Computed values

Within band alignment in G0W0 (on r2SCAN's bands), a (0001) slab of Rb<sub>2</sub>SnAs<sub>2</sub>Se<sub>6</sub> (P-3, No. 147) is found to have an ionization energy (G0W0) of 4.64 eV and a G0W0 electron affinity of the most stable surface of 3.19 eV.